- Ag1 O8 Sc1 Te2 (Cmmm), (010) surface plane, film thickness 10.7 Å: DFT-r2SCAN electron affinity χ 5.73 eV
- C1 Fe1 Ge2 Mn1 Sc2 (Cm), (010) surface plane, film thickness 9.2 Å: DFT-PBEsol nearest-neighbor distance averaged over all atoms 2.081 Å, z<sub>max</sub> − z<sub>min</sub> of the slab's atomic positions 7.790 Å, smallest interatomic separation 1.752 Å
- As2 Co1 Rh1 (P2<sub>1</sub>/m): DFT-PBEsol calculated bandgap 0.00 eV
- Cd1 Cl6 Cr1 Tl1 (P312): DFT-HSE06 maximum spin magnetic moment on a single atom 2.887 μ_B
- Cd2 In1 Na1 S4 (I-42m): MS1 reciprocal of the direction-averaged inverse hole effective mass 0.549 m₀
- As4 Ga1 In4 N1 (I-4), (100) surface plane, film thickness 4.5 Å: DFT-PBEsol ionization potential 4.69 eV
- O6 Pb1 Sn1 Sr2 (P2<sub>1</sub>/c), (010) surface plane, film thickness 8.8 Å: r2SCAN+rVV10 electron affinity χ 5.02 eV
- SnSi3 (C2/m), neutral Sn vacancy, 32-atom cell: DFT-r2SCAN mean outward NN displacement Δr around the defect -0.337 Å, largest displacement of a host atom 0.704 Å
- kyanite (Al<sub>2</sub>SiO<sub>5</sub>), indium replacing aluminum (site 2 of 4), 1 of 8 replaced: B3PW91 calculated widest band gap in the vicinity of the Fermi level 7.128 eV, calculated HOMO-LUMO gap 7.128 eV [lab value: undoped Al2SiO5 (kyanite, P-1): band gap 9.4 eV (300 K, normal-incidence specular reflectance)]
- Ta2VO6 (P42/mnm), Co substituting for Ta, 1 in 8: DFT-PBEsol (remark: not the ground state) calculated HOMO-LUMO gap 0.000 eV
- Ag1 Ni2 Sn1 (Ama2), (100) surface plane, film thickness 8.8 Å: DFT-HSE06 vacuum work function 4.64 eV
- As3 Ga1 In4 Sb2 (R3m): DFT (LDA) (remark: doubtful: it includes the strain energy of another functional's geometry) formation enthalpy -0.13 eV per atom
- Ba1 In4 O8 Pb1 (P2/m): MACE-MPA-0 (machine-learned potential) K<sub>0</sub> 96 GPa
- Fe1 Ti2 (I4/mmm), (110) surface plane, film thickness 6.3 Å: DFT-r2SCAN calculated bandgap 0.00 eV
- Al1 Ga1 N10 Sc6 Y2 (C2): HLE17 calculated bandgap 0.86 eV
- AuBiOS (Cmme): WC mean density of states in a window of roughly ±0.4 eV centred on E<sub>F</sub> 0.049 states/eV per atom